{"compound": "Zr(MeCp)2 adsorbed on Al-terminated D023-ZrAl3(110)", "method": "r2SCAN+rVV10//rev-vdW-DF2", "remark": "the same calculation in rev-vdW-DF2 missed its lab check", "formation energy w.r.t. Zr(s) + CH4(g) + H2(g) [eV]": 10.95}
{"compound": "MgZnSe2", "space_group": "P-4m2", "system": "ruthenium interstitial, chemically ordered alloy", "method": "r2SCAN+rVV10", "remark": "the spin is unsure; a lower state may be missing", "number of unpaired electrons in the +2 charge state": 0.0, "number of unpaired electrons in the +1 charge state": 1, "number of unpaired electrons in the 0 charge state": 2, "number of unpaired electrons in the -1 charge state": 1, "m_loc(Ru), q = +1, PAW-sphere projection [μB]": 0.86, "m_loc(Ru), q = 0, PAW-sphere projection [μB]": 1.72}
{"compound": "Al0.75Sc0.25N with dual cation substitution by Zn (2.08%) and Hf (2.08%) in the layered-hexagonal (h-BN-type) phase, layers held planar", "system": "no applied stress, one SQS realization with cell contents Al34Sc12HfZnN48", "method": "LDA", "remark": "not checked against measurements", "energy difference from the wurtzite phase, E − E_wurtzite [meV per formula unit]": 65.5}
{"compound": "aluminium nitride (AlN)", "system": "yttrium dopant on an aluminum site next to a lithium dopant on an aluminum site, charge -1, spin 1/2, about Cs symmetry, nucleus: Al with 4 N at 1.84 to 1.91 Å, 4.67 Å from the atom with the most spin, mean of 2 alike", "method": "HSE06", "²⁷Al quadrupolar coupling constant [MHz]": -3.85, "EFG asymmetry parameter η": 0.26, "net spin within the atom's Voronoi cell [electrons]": 0.003, "atomic p spin population ρ_p (PAW sphere) [electrons]": 0.001, "N_d↑ − N_d↓ in the atom's PAW sphere [electrons]": 0.001}
{"compound": "amorphous Ga-Zn oxide (Ga:Zn = 2:1)", "system": "O atom (bonded to 2 Ga and 1 Zn at 1.86 to 1.97 Å), defect-free, quenched sample 6", "method": "HSE06 on r2SCAN geometries", "remark": "such values missed their lab check; a learned potential made the glass", "¹⁷O quadrupole coupling constant (C_Q) [MHz]": 5.52}
{"compound": "the reaction TiI4* → TiI3* + I* on Al-terminated Al3Ti(110) precovered with 17.1 H per nm²", "system": "1.4 nm² cell", "method": "harmonic transition-state theory on RPBE//rev-vdW-DF2", "remark": "the search may have missed a lower arrangement of the layer; may be too fast, as any rise to the separated fragments isn't counted", "decadic logarithm of the reactive sticking coefficient at 300 °C in the absence of blocking by the layer": -8.3}
{"compound": "amorphous ternary oxide containing indium and gallium in a mole ratio of 1 to 5", "system": "Ga atom (neighbours O at 1.90, 1.91 and 1.93 Å; H at 1.54 Å; nearest metal Ga at 2.86 Å; 1.54 Å from the defect) at interstitial H (charge -1; as H on metal; nearest metals Ga at 1.5 Å, Ga at 3.0 Å, Ga at 3.0 Å, Ga at 3.2 Å and Ga at 3.3 Å)", "method": "LAK on r2SCAN geometries", "remark": "such values missed their lab check; a learned potential made the glass; usually not the lowest form at this charge", "⁷¹Ga quadrupolar coupling constant C_Q [MHz]": 35.1, "EFG asymmetry parameter η": 0.84}
{"compound": "GaN(10-10) (clean surface)", "system": "N atom (bonded to 2 C and Ti; one of 2 alike) of intact adsorbed Ti(NMe2)4, surface coverage 1.01 nm⁻²", "method": "PBEsol ΔSCF on r2SCAN+rVV10 geometries", "remark": "its lab check passed, but had no case like this; partly dissociated, with a bond stretched by over 18%", "E_B(N 1s) (adsorbate-free surface E_vac = 0, calibrated to one experimental line) [eV]": 403.40, "nitrogen 1s core-electron binding energy shift (ΔCEBE) from the same level in the substrate [eV]": 1.32}
{"compound": "aluminium arsenide (AlAs)", "system": "silicon dopant on an aluminum site next to an oxygen dopant on an arsenic site, charge 0, C3v symmetry, local vibrational mode: the 6th highest of 8, mostly of atoms other than the defect's O and Si, in a phonon gap", "method": "r²SCAN", "remark": "its lab check passed, but had no case like this", "harmonic frequency [cm⁻¹]": 288}
{"compound": "amorphous indium gallium zinc oxide with an atomic ratio of In:Ga:Zn = 4:1:1", "system": "O atom (bonded to 2 In, 1 Ga and 1 Zn; 2.40 Å from the defect) at interstitial H (charge +1; as a hydroxyl; nearest metals In at 2.7 Å, Zn at 2.7 Å, Zn at 2.8 Å, In at 2.8 Å and In at 2.9 Å)", "method": "r²SCAN", "remark": "such values missed their lab check; a learned potential made the glass", "¹⁷O quadrupole coupling constant (C_Q) [MHz]": -1.89, "EFG asymmetry parameter η": 0.16}
{"compound": "3C-SiC:Se (F-43m, [Se] = 3.0×10²¹ cm⁻³, 6.25% of C sites)", "system": "periodically repeated neutral dopants, lattice constants fixed at the undoped r2SCAN values, no SOC", "method": "TASK on r2SCAN geometries", "remark": "the same calculation in HSE06 missed its lab check", "optical effective mass of the conduction electrons [m_0]": 0.425, "unscreened plasma energy ħω_p [eV]": 4.43}
{"compound": "aqueous half-reaction [TiCl(OH)(H2O)4]²⁺ + e⁻ ⇌ [TiCl(OH)(H2O)4]⁺", "method": "PBE0-D3(BJ)/SMD//B3LYP-D4 with no outer waters and a literature proton hydration energy", "remark": "the same calculation in ωB97M-V/SMD missed its lab check; the method's mean absolute error on like measurements is 0.38 V", "standard redox potential (vs. SHE) [V]": 0.74}
{"compound": "missing O atom with Cl added, near the boundary of amorphous HfO2 on amorphous SiO2", "system": "2.7 Å deep in a-HfO2, measured from interface 1", "method": "TASK", "remark": "one site in one model; the same calculation in HSE06 missed its lab check", "+1/0 CTL referenced to the VBM of amorphous HfO2 [eV]": 4.07}
{"compound": "one oxygen atom introduced into the amorphous ZrB2 structure", "system": "one cell, migration-limiting saddle on the easiest endless route, neighbours B 1.42 Å, Zr 2.08 Å, Zr 2.09 Å, Zr 2.65 Å, zero-point energy not included", "method": "PBEsol on rescaled r2SCAN geometries", "remark": "not checked against measurements; a cell of the glass isn't fully settled; the settled glass's own saddles weren't calculated, which makes the barrier unsure; for H in metallic glasses such barriers are mostly above the measured ones; a learned potential made the glass", "overall activation barrier per atom for permeation from triplet O2 in the gas phase [eV]": -1.10, "diffusion activation energy [eV]": 2.74}
{"compound": "TiO2", "space_group": "I41/amd", "system": "anatase structure, in tension along [110], other stresses relaxed", "method": "r²SCAN", "interatomic distance of the most elongated Ti-O neighbor pair at 0% strain in tension [angstrom]": 1.933, "interatomic distance of the most elongated Ti-O neighbor pair at 1% strain in tension [angstrom]": 1.937, "interatomic distance of the most elongated Ti-O neighbor pair at 2.5% strain in tension [angstrom]": 1.943, "interatomic distance of the most elongated Ti-O neighbor pair at 5% strain in tension [angstrom]": 1.956}
{"compound": "clean Si(111)-(2×2) adatom–rest-atom surface", "system": "surface Si atom (bonded to H and 3 Si; 1.1 Å below the adsorbate-free surface's top heavy atom) beside reacted HBr (split into Br (on Si) and H (on Si)), surface coverage 0.65 nm⁻²", "method": "r2SCAN ΔSCF on r2SCAN+rVV10 geometries", "remark": "its lab check passed, but had no case like this; the real surface's full reconstruction is left out; other products may be lower", "E_B(Si 2p3/2) (adsorbate-free surface E_vac = 0, calibrated to one experimental line) [eV]": 104.29, "silicon 2p3/2 core-electron binding energy shift (ΔCEBE) from the same level in the substrate [eV]": 0.21, "ΔBE_initial(Si 2p3/2) vs. substrate peak [eV]": -0.10, "Si 2p3/2 final-state shift vs. the substrate line [eV]": 0.31}